Calculated properties

Within optB88-vdW//rev-vdW-DF2, H_ad on Cp/Ir(111) with a Cp surface density of 2.5 nm⁻² (1.61 nm² cell) (remark: the same calculation in rev-vdW-DF2 missed its lab check on clean surfaces) is found to have a formation energy referenced to gas-phase H2 of -0.44 eV.
Cl_i in a-In-Ga-Zn-O (In:Ga:Zn = 3:2:1) (mean over sites, Fermi level at the conduction band minimum, against ½Cl2) was studied in r²SCAN (remark: a learned potential made the glass; not checked against measurements), where its formation energy of the defect in the -1 charge state equals -0.67 eV.
CH3C(CH)NH2 on Co/Si-terminated CoSi2(110) was studied in r²SCAN+rVV10//rev-vdW-DF2 (remark: the same calculation in rev-vdW-DF2 missed its lab check), where its formation energy relative to CH4(g), NH3(g) and H2(g) equals 2.07 eV.
V_As near the interface of Al2O3 with cation-terminated In0.5Ga0.5As(001) (4.9 Å into the In0.5Ga0.5As from interface 1, the upper cation-terminated (001) face of In0.5Ga0.5As against Al2O3, at a site bonded to 2 Ga + 2 In, Fermi level at the VBM of In0.5Ga0.5As, against grey As) was studied in HISS (remark: one site in one model; the defect moves or rebonds away from this site; not checked against measurements), where its formation energy, charge state -3 equals 7.03 eV.
Zn_Hf point defect close to the interface of amorphous HfO2 on amorphous InGaZnO4 (1.3 Å into the amorphous HfO2 from interface 2, at a site bonded to 6 O, Fermi level at the VBM of amorphous InGaZnO4, against hcp Zn and hcp Hf) was studied in r²SCAN (remark: one site in one model; includes a wider rearrangement of the stack; not checked against measurements), where its formation energy, charge state +2 equals 7.62 eV, its formation energy, charge state +1 equals 8.27 eV and its formation energy, charge state 0 equals 9.02 eV.
Within r²SCAN+rVV10, a W vacancy (V_W) close to the interface between amorphous Al2O3 and the underlying monolayer WSe2 (3.2 Å into the monolayer WSe2 from interface 2, at a site bonded to 6 Se, Fermi level at the VBM of monolayer WSe2, against bcc W) (remark: one site in one model; not checked against measurements) is found to have a formation energy, charge state +1 of 5.70 eV and a formation energy, charge state 0 of 5.42 eV.
an O vacancy near the interface of Hf0.5Zr0.5O2 on SiO2 on Si(001) (1.1 Å into the amorphous Hf0.5Zr0.5O2 from interface 2, the first interface of SiO2 with Hf0.5Zr0.5O2, at a site bonded to 1 Hf + 2 Zr, Fermi level at the VBM of Si, against O2 molecules) was studied in r²SCAN (remark: one site in one model; not converged with the cell's size; a lower structure may be missing; not checked against measurements), where its formation energy, charge state +2 equals 5.54 eV.
Within DD-PBE0, an O vacancy with one H inside, in amorphous InSnO (cation ratio In:Sn = 1:1) (mean over sites, Fermi level at the conduction band minimum, against ½O2 and ½H2) (remark: a learned potential made the glass; not checked against measurements; some of its traps are shallow in r2SCAN, and may ionise in a larger cell; at some sites another trap is over 1 eV lower) is found to have a formation energy of the defect in the -1 charge state of 4.23 eV.